First-principles data

Compound	Space group	Method	Result
Sc₃Zr₃TaN₈ (scandium zirconium tantalum nitride)	#10	r²SCAN	minimum plasma energy over polarizations 4.00 eV; ratio of the second-largest to the largest principal plasma energy 0.93; flat-surface absorptance averaged over the solar spectrum 58 %; luminous transmittance in daylight (10 nm film) 82 %; plasmonic FOM (−Re ε/Im ε) at 633 nm 0.00; reflectivity at 633 nm 9 %
BaAg6Mg2Ge4O12	C2/m	r²SCAN	minimum plasma energy over polarizations 0.01 eV; ratio of the second-largest to the largest principal plasma energy 1; flat-surface absorptance averaged over the solar spectrum 54 %; luminous transmittance in daylight (10 nm film) 97 %; plasmonic FOM (−Re ε/Im ε) at 633 nm 0.00; reflectivity at 633 nm 49 %
LiHf₃N₄ (lithium hafnium nitride)	#221	r²SCAN	minimum plasma energy over polarizations 5.38 eV; ratio of the second-largest to the largest principal plasma energy 1; flat-surface absorptance averaged over the solar spectrum 46 %; luminous transmittance in daylight (10 nm film) 91 %; plasmonic FOM (−Re ε/Im ε) at 633 nm 0.00; reflectivity at 633 nm 3 %
MgHf₄S₈ (magnesium hafnium sulfide)	#216	r2SCAN+rVV10	minimum plasma energy over polarizations 2.91 eV; ratio of the second-largest to the largest principal plasma energy 1; flat-surface absorptance averaged over the solar spectrum 72 %; luminous transmittance in daylight (200 nm film) 37 %; plasmonic FOM (−Re ε/Im ε) at 555 nm 0.00; reflectivity at 555 nm 18 %